Calculations on the (100) face of anti-K2NiF4-type K4OBr2 (12.8 Å film) with HSE06 yield an ionization energy of 3.36 eV.

Calculations on the (100) face of tetragonal Sr4SbTe2Cl (space group I4/mmm) (13.0 Å film) with HSE06 yield an ionization energy of 4.09 eV.

Calculations on a nanosheet of WMo3Se4Te4 with HSE06 (remark: doubtful) yield an ionization energy of 5.85 eV.

Calculations on the (010) surface of MgZn4O5 (space group Immm) (6.4 Å film) with PBEsol yield an ionization energy of 5.04 eV.

Calculations on the (010) face of orthorhombic CdGaNO (space group Pca2_1) (13.8 Å film) with SOGGA yield an ionization energy of 4.90 eV.

With r2SCAN, we obtain for the (010) surface of V2Se3 (space group Cm) (10.3 Å film) (remark: doubtful) an ionization energy of 5.17 eV.

With HSE06, we obtain for the (010) face of orthorhombic GaNbO4 (space group Pnc2) (9.3 Å film) an ionization energy of 9.89 eV.

With PBEsol+U, we obtain for the (100) face of tetragonal CaHfV2O8 (space group I-4m2) (7.0 Å film) an ionization energy of 7.33 eV.

With HSE12s+SOC, we obtain for the (110) face of monoclinic SnSeTe (space group C2/m) (3.8 Å film) (remark: doubtful: this k-mesh is coarse for a metal) an ionization energy of 6.25 eV.

With N12, we obtain for a sheet of In5Ga3Te2Se6 (space group Cm) (2 layers) (remark: doubtful) an ionization energy of 5.18 eV.

Calculations on the (010) face of monoclinic Cd2HgSeTe2 (space group Cm) (9.0 Å film) with N12-SX yield an ionization energy of 5.53 eV.

With r2SCAN, we obtain for the (001) face of monoclinic Ca2NbN3 (space group C2/c) (10.5 Å film) an ionization energy of 3.67 eV.

With r2SCAN, we obtain for an As-for-P substitution (As_P) in a sheet of NaAlP2Se6 (25% As) an ionization energy of 6.44 eV.

Calculations on the (100) surface of MgH2OCl2 (space group Pnma) (13.2 Å film) with N12-SX yield an ionization energy of 8.10 eV.

With HSE12s, we obtain for the (110) face of cubic Cs2SeCl6 (space group Fm-3m) (7.3 Å film) an ionization energy of 7.26 eV.

With PBEsol+D3(BJ), we obtain for the (10-10) face of trigonal Cs3ClBr2 (space group P-3m1) (8.7 Å film) an ionization energy of 4.64 eV.

With HSE06, we obtain for a neutral O vacancy in a sheet of H3OBr (35-atom cell) (remark: doubtful) an ionization energy of 8.07 eV.

With PBEsol, we obtain for the (11-20) face of rhombohedral GdCuO2 (space group R-3m) (7.2 Å film) an ionization energy of 3.80 eV.

With r2SCAN, we obtain for the (100) face of tetragonal BeZn3Se4 (space group I-42m) (8.3 Å film) an ionization energy of 6.15 eV.

Calculations on the (010) surface of Cu2SnTe3 (space group Imm2) (6.4 Å film) with WC yield an ionization energy of 4.62 eV.

Calculations on the (010) surface of Sr2OTe (space group Cmcm) (14.6 Å film) with HISS yield an ionization energy of 2.91 eV.

Calculations on the (110) face of tetragonal SrAuAs (space group I4_1md) (4.6 Å film) with PBEsol yield an ionization energy of 3.58 eV.

With LDA, we obtain for the (11-20) face of trigonal InAl3PAs3 (space group P3m1) (8.1 Å film) an ionization energy of 5.50 eV.

With HSE12, we obtain for the (11-20) face of trigonal In3AlN3P (space group P3m1) (7.1 Å film) (remark: doubtful: this k-mesh is coarse for a metal) an ionization energy of 5.53 eV.